amorphous SiO₂ with 4.1×10¹⁴ F atoms/cm², etch step (*O)SiF3 + H(g) → *O• + SiHF3(g) (H• breaking the last Si-O back bond, from the Si side; once the site has reacted with 2 HF), Si site, starting bonds (Å): F 1.56, F 1.57, F 1.57, O 1.60, cell 1.45 nm² / rev-vdW-DF2//r2SCAN+rVV10 (remark: r2SCAN+rVV10 missed its lab check on barriers; one patch of a glass that a learned potential made; one site of one small amorphous model; other bonds change too; semilocal DFT tends to lower or remove radicals' barriers; the surface is metastable, as it has a lower form) / activation barrier from an intermediate: 1.72 eV / relative energy of the transition state, with the separated reactants as zero: 1.63 eV / reverse activation energy from an intermediate: 1.31 eV / overall activation energy with desorption included, taken as the largest climb from any state to a later one: 2.03 eV
otherwise clean Ge(001)-2×1, reaction AsH2* → AsH* + H* (decomposition of an adsorbed fragment; the group's H moves to a surface Ge atom that is three or more bonds from its site, and its As atom bonds to a surface Ge atom that is two bonds from its site) at the two atoms of one dimer (Ge-AsH2 and Ge-H), 2.56 nm² cell / r2SCAN+rVV10 (remark: this method missed its lab check on barriers; a lower path may exist; other bonds change too; the saddle covers only part of the step) / forward reaction barrier, E_a,fwd: 1.92 eV
a-Si₃N₄ with 4.3 NH₂/nm² and 4.3 NH/nm², etch step (*N)2Si(OH)2 + H2O(g) → (*N)Si(OH)3 + *NH (H2O breaking the Si-N back bond, with a neighbouring group of the surface as the proton's relay; once the site has reacted with 1 H2O), attack on the 1.74 Å bond of the Si with pre-reaction bonds to O (1.65, 1.66 Å) and N (1.74, 1.74 Å), in a cell of 1.16 nm² / HSE06-D3(BJ)//r2SCAN+rVV10 (remark: r2SCAN+rVV10 missed its lab check on barriers; its edge-sharing tetrahedra may be unusually reactive; one patch of a glass that a learned potential made; one site of one small amorphous model; the surface is metastable, as it has a lower form) / intrinsic activation barrier (referenced to the adsorbed reactants): 1.44 eV / transition-state energy minus the sum of the isolated reactant energies: 0.74 eV / E_a (reverse): 1.69 eV / effective barrier (largest energy rise from an earlier to a later state along the pathway): 1.44 eV